{"compound": "gaseous C5F10O", "system": "name: perfluoro(3-methyl-2-butanone)", "method": "PBE0-D3(BJ)//ωB97X-D3(BJ)", "vertical ionization potential [eV]": 11.50, "adiabatic ionization energy [eV]": 10.95}
{"compound": "Co2(CO)8/AlI3/H2 thermal ALD of CoAl (dosed in that order) on Al/Co-terminated CoAl(110)", "system": "doses: 10 Pa for 2 s then 100 Pa for 10 s then 100 Pa for 10 s, with 5 s purges", "method": "a mean-field microkinetic model on r2SCAN+rVV10//rev-vdW-DF2 (worse than guessing on published processes)", "remark": "this model missed its lab check; growth from the precursor alone may be false; the model has no sink for the precursor's carbon, so any that stays limits growth; the slab's lower magnetic state isn't used; unlimited, CVD-like growth from an endless supply of gas, off the film's composition, with solid Al2O3 favoured", "net Al GPC at 400 °C [atoms/nm²]": 0.49, "net Co GPC at 400 °C [atoms/nm²]": 160000}
{"compound": "wurtzite AlN", "space_group": "P63mc", "system": "Al on N's site, charge +3, spin 1/2, about C1 symmetry, nucleus: Al with 4 N at 1.87 to 1.91 Å, 4.68 Å from the atom with the most spin", "method": "PBEsol on HSE06 geometries", "remark": "this charge is never the stable one; the isotropic part lacks core polarization", "isotropic ²⁷Al HFCC [MHz]": 26.4, "axial hyperfine coupling constant b of ²⁷Al with A∥ = a + 2b [MHz]": 2.02}
{"compound": "single Ni dopant replacing a host atom 2.4 Å under the Al(111) surface", "method": "r2SCAN+rVV10 on rescaled rev-vdW-DF2 geometries", "remark": "the same calculation in rev-vdW-DF2 missed its lab check on pure metals", "substitutional defect formation energy E_f (μ_Ni from ferromagnetic bulk Ni, μ_Al from bulk Al) [eV]": -0.64, "E_seg (vs. equivalent site 4.7 Å deep, negative when this site is preferred) [eV]": 0.04}